Simulation summary

Formula	Space group	Case	Functional	E_strain [meV per atom]	Average in-plane normal stress (+ tensile, − compressive) [GPa]
WMoO6	Pmma, no. 51	(100) in-plane biaxial strain of -2%	PET-OMat-S (machine-learned potential)	16.04	-9.604